[RPBE] Ir2N [P63/mmc] (remark: doubtful: it includes the strain energy of another functional's geometry): E_form = 0.95 eV per atom
[PET-OMAD-S (machine-learned potential)] trigonal Al2Ga3InP6 [P3m1]: E_form = -0.40 eV per atom
[PET-OMAD-S (machine-learned potential)] orthorhombic MgSiAs2 [Pna21]: E_form = -0.28 eV per atom
[r²SCAN] rhombohedral AlGaIn3Sb5 [R3m]: E_form = -0.22 eV per atom
[r²SCAN] ilmenite-type ZnGeO3: E_form = -1.79 eV per atom
[GGA-PBE] anatase TiO2 [I41/amd]: E_form = -3.03 eV per atom [experiment: formation enthalpy -939.7 kJ/mol (anatase, 298 K)]
[GGA-PBEsol] hexagonal MoB2 [P63/mmc]: E_form = -0.37 eV per atom [experiment: MoB2 (hexagonal, P6/mmm): formation enthalpy -96.3 kJ/mol, or -0.333 eV/atom (298 K)]
[r²SCAN] tetragonal AuCs2PI6 [P4/mmm]: E_form = -0.86 eV per atom
[GGA-PBE] ZrTiSi4 [Amm2]: E_form = -0.60 eV per atom
[PET-OMAD-S (machine-learned potential)] TiHfSiGe [Pmm2]: E_form = -0.53 eV per atom
[SCAN] cubic K3SbTe4 [I-43m]: E_form = -0.77 eV per atom
[AM05] Fe7Pt8Ni [Cmmm] (remark: doubtful: it includes the strain energy of another functional's geometry): E_form = -0.19 eV per atom